When an ordered alloy with Sn on 1 of 16 Ru sites in Ru [P63/mmc] (neutral Ru15Sn cell of symmetry P-6m2, in tension along [0001], other stresses relaxed) is calculated with r2SCAN (remark: not checked against measurements; run without spin, though a magnetic state lies lower at the highest stress; earlier instabilities weren't tested; the pure host has one before its peak), the ideal strength in tension (first peak of the true stress vs. strain curve) is 31.4 GPa, the engineering strain corresponding to the ideal tensile strength is 11.2 % and the ideal tensile strength change (σ_alloy − σ_host)/σ_host is -31.0 %.

When gaseous HCS (name: thioformyl radical) is calculated with G0W0@ωB97X-D3(BJ)//ωB97X-D3(BJ) (remark: not checked against measurements), the EB of occupied level 7 (numbered from the HOMO, degenerate levels grouped) is 18.9 eV, the EB of occupied level 8 (numbered from the HOMO, degenerate levels grouped) is 19.6 eV and the EB of occupied level 9 (numbered from the HOMO, degenerate levels grouped) is 25.2 eV.

When an O atom (bonded to 3 Ga; 3.59 Å from the defect) (the lower in shift of 2 such) at interstitial H (charge -1; as a hydroxyl; nearest metals Ga at 2.4 Å, Ga at 2.5 Å, Ga at 2.7 Å, Ga at 2.9 Å and Ga at 3.2 Å) in glassy Ga2O3 is calculated with r2SCAN (remark: not checked against measurements; a learned potential made the glass; metals trap two of the electrons; includes a lasting rearrangement of the glass; without the cell's charged background, about 0.2 eV higher per unit of positive charge; with the core hole its sign may differ), the initial-state O 1s binding energy relative to the average for oxygen in the defect-free film is -0.56 eV and the change in the atom's initial-state O 1s binding energy on introducing the defect is 0.17 eV.

We ran ωB97M(2) with measured sublimation enthalpies and rev-vdW-DF2's formation energy of the solid on the reaction CoH(PF3)4(g) + Si2H6(g) → CoSi2(s) + 4 PF3(g) + 7/2 H2(g) (remark: the same calculation in ωB97M-V missed its lab check) and found that its ΔH(298 K) of reaction is 2.09 eV.

When the reaction AlI* → Al* + I* on Al/Cu-terminated η2-CuAl(001) (axes b < c < a) is calculated with r²SCAN+rVV10//rev-vdW-DF2 (remark: this method puts whole depositions too far uphill), the reaction energy at infinite separation of the adsorbed species is -0.07 eV.

We ran transition-state theory on r²SCAN+rVV10 on the reaction Si-Si + NH3 → Si-NH2 + H-Si of one molecule with one Si-Si bond in amorphous hydrogenated silicon-rich nitride (SiN:H) with 13 atomic percent hydrogen (simulation cell Si52N56H16) (at one 2.37 Å bond picked as typical, with the attacked Si bonded to 2 N and 2 Si, and the leaving Si to 1 H, 2 N and 1 Si at angles of 100°, 114° and 119° to the bond) (remark: not checked against measurements; the glass is a bond-switching model; other bonds change too; the highest of 2 saddles; a higher saddle may lie on the way; no tunnelling or back reaction) and found that its pre-exponential factor including the ZPE term at 900 °C (log10 of the value in s⁻¹) is 10.7.

When the reaction AlCpI2* → AlCpI* + I* on Al/Cu-terminated θ-CuAl2(101) is calculated with harmonic transition-state theory on optB88-vdW//rev-vdW-DF2 (remark: the same calculation in rev-vdW-DF2 missed its lab check on barriers), the log10 of the forward rate constant in s⁻¹ at 200 °C is 12.5, the log10 of the forward rate constant in s⁻¹ at 300 °C is 12.5, the log10 of the forward rate constant in s⁻¹ at 400 °C is 12.5 and the log10 of the reactive sticking probability at 300 °C is 0.0.

We ran HISS on oxygen-vacancy–nitrogen complex near the interface of an amorphous Al2O3 film on amorphous InGaZnO4 (0.6 Å into the amorphous Al2O3 from interface 1) (remark: one site in one model; a lower structure may be missing; the passivant doesn't stay bonded at the defect; includes a wider rearrangement of the stack; an unsure charge correction; its depth differs with its charge; not checked against measurements) and found that its passivation reaction energy at the midgap Fermi level of amorphous InGaZnO4, chemical potential set by N2 molecules (negative if exothermic) is 1.08 eV and its energy of reaction for passivation from NH3 with 3/2 H2 given off, Fermi energy at midgap of amorphous InGaZnO4 (negative = exothermic) is 2.30 eV.

When a 2-atom Mg cluster on hydroxylated α-Al2O3(0001), with 15.3 bridging OH per nm² (lowest flat-lying form) is calculated with r²SCAN+rVV10 (remark: the flat form isn't level), the minimum Mg-Mg interatomic distance in the cluster is 3.30 Å, the shortest interatomic distance to O in the surface is 2.17 Å, the cluster net charge from Bader analysis is 0.39 e, the net spin magnetisation of the cluster by Hirshfeld partitioning is 0.0 μ_B and the cluster/support interaction energy with the isolated cluster kept at its adsorbed geometry (positive for attraction) is 0.85 eV.

We ran r2SCAN on an O atom (bonded to 1 Ga and 3 Zn; 2.99 Å from the defect) at an O vacancy with one H 3.2 Å away (charge -1; as H on metal; the missing O was bonded to 1 In, 1 Ga and 2 Zn; the metals nearest to the vacant site are Ga at 1.5 Å, In at 1.9 Å, Zn at 2.2 Å, In at 3.0 Å and In at 3.6 Å) in a-InGaZnO (In:Ga:Zn = 2:1:2) (remark: not checked against measurements; a learned potential made the glass; metals trap two of the electrons, and in HSE06 such forms are almost never as stable as charge +1; without the cell's charged background, about 0.2 eV higher per unit of positive charge; with the core hole its sign may differ) and found that its initial-state O 1s binding energy relative to the average for oxygen in the defect-free film is -0.63 eV and its change in the atom's initial-state O 1s binding energy on introducing the defect is -0.19 eV.

When O migration (outward) at RuAl(100) (Al termination) (the most weakly bound atom of an adsorbed layer of 9.8 O atoms/nm² (7 per cell), with the others left on the surface, from its most stable site up to 2.15 Å deep to that on the surface) is calculated with rev-vdW-DF2 (remark: not checked against measurements; the layer reconstructs the surface, and other reconstructions may be lower; metastable, as a structure with a displaced host atom lies lower; a whole plane shifted sideways, so it may depend on the slab's size; a lower minimum on the inner side makes the barrier from there higher; the saddle leads to a state with another adatom moved; not the effective barrier, as the route passes a lower minimum that would trap the atom), the transition-state energy relative to the initial state, excluding zero-point energy is 0.07 eV.

When the reaction AlH2(acac)* → AlH(acac)* + H* on Al-terminated Ni2Al3(10-11) (acac: acetylacetonate) is calculated with r²SCAN+rVV10//rev-vdW-DF2 (remark: the same calculation in rev-vdW-DF2 missed its lab check), the saddle-point energy with respect to the gaseous reactant is -2.80 eV.

When CH3CH2C bound to the Si-terminated (210) face of HfSi (unit cell with b < c < a) is calculated with optB88-vdW//rev-vdW-DF2 (remark: the same calculation in rev-vdW-DF2 missed its lab check), the formation energy w.r.t. CH4(g) + H2(g) is 2.12 eV.

When CH4 adsorbed on bare monoclinic ZrO2(001) (coverage 0.93 per nm², intact) is calculated with HSE06-D3//r²SCAN+rVV10 (remark: the surface is metastable, as it has a lower form), the binding energy to the surface (negative if bound) is -0.28 eV.

We ran HSE06 on the Ag_Al defect in AlInP2 [P-4m2] and found that its shortest Ag–P bond length, q = 0 is 2.44 Å, its Δr(Ag) from the lattice site, q = 0 is 0.12 Å, its shortest Ag–P bond length, q = -1 is 2.48 Å, its Δr(Ag) from the lattice site, q = -1 is 0.03 Å, its shortest Ag–P bond length, q = -2 is 2.49 Å and its Δr(Ag) from the lattice site, q = -2 is 0.01 Å.

We ran rev-vdW-DF2 on the reaction Al(CH3)3* → Al(CH3)2* + CH3* on Mo(321) precovered with 3.6 N(CH3)2 per nm² (1.11 nm² cell) (remark: this method missed its lab check on clean surfaces' barriers; the layer rearranges into a higher form than its reference, and a lower one may exist; an adsorbed state may be short-lived; it may split as it lands) and found that its activation barrier relative to the adsorbed reactant is 0.05 eV.